With r2SCAN+rVV10, we obtain for the reaction Nb-O + HBr → Nb-Br + H-O of one molecule with one Nb-O bond in amorphous Nb2O5 (at one 2.09 Å bond picked for a low transition state, with the attacked Nb bonded to 5 O, and the leaving O to 2 Nb at an angle of 127° to the bond, in the product) (remark: a learned potential made the glass; other bonds change too; the molecule falls apart with no barrier; the attacked bond doesn't fully break) a distance from the attacked Nb to the leaving O of 2.32 Å, a distance from the attacked Nb to the molecule's Br of 2.75 Å, a distance from the molecule's Br to the transferred H of 2.56 Å and a distance from the leaving O to the transferred H of 0.97 Å.